compound & case & functional & remark & log10 of the reaction rate per free site in s⁻¹ from the gas at 1 Torr and 400 °C \\
\hline
α-cristobalite SiO2(101) with 4.9 single silanols per nm² & reaction O-TaCl4* + AlHMe2 → O-TaHCl3* + AlMe2Cl (ligand swap with a co-reactant; following O-H* + TaCl5 → O-TaCl4* + HCl; the grafted Ta is bonded to one O and one OH of the surface), 1.63 nm² cell & transition-state theory on RPBE//r2SCAN+rVV10 & not checked against measurements; the saddle may be that of another motion & 1.2 \\